DFT results

crystal & symmetry & case & functional & remark & result \\
\hline
rhombohedral MnNbI₆ & R3 & - & HSE06 & - & bandgap calculated with the HSE06 hybrid functional 1.06 eV \\
ScFe2B2 & I4/mmm & no spin & r2SCAN & - & mass density 5.82 g cm⁻³; cohesive energy per atom 5.44 eV atom⁻¹; electronic DOS g(E_F) 1.06 per eV per atom \\
orthorhombic Zr₂Co₂BeSi & Pmc2₁ & - & r2SCAN & - & atomic volume 14 Å³ per atom \\
monoclinic Gd₂O₃ & C2/m & - & r2SCAN & the magnetic order is undecided & largest atomic magnetic moment 6.85 Bohr magnetons; volume magnetization μ_0M 0.00 T; lowest energy among non-FM spin configurations, referenced to FM -4.2 meV per magnetic atom \\
Cs6O2IBr & P-6m2 & - & r2SCAN+rVV10 & - & net magnetization 0.0 μB per atom \\
Ca2CuCoO4 & P4/mmm & - & r2SCAN+U & - & mass density 4.67 g cm⁻³; energy relative to competing phases 62 meV/atom; electronic DOS g(E_F) 0.05 per eV per atom \\
orthorhombic GdCoIr₂B₂ & Cmmm & - & r2SCAN & - & theoretical band-gap energy 0.0 eV \\
monoclinic Ni₃GeBiS₂ & C2/m & - & r2SCAN+rVV10 & - & atomic volume 17 Å³ per atom \\